{"compound": "CaPtCuGe2", "space_group": "I-4m2", "method": "PBEsol", "DOS near EF (about ±0.2 eV) [states/eV per atom]": 0.463, "G_VRH [GPa]": 29.60, "Young's modulus (Voigt–Reuss–Hill average) [GPa]": 80.71, "elastic stiffness c11 [GPa]": 153.0, "elastic stiffness c12 [GPa]": 47.69, "elastic stiffness c13 [GPa]": 83.49}
{"compound": "tin monoarsenide", "space_group": "P6_3/mmc, no. 194", "method": "vdW-DF3-opt1", "DOS near EF (about ±0.2 eV) [states/eV per atom]": 0.277}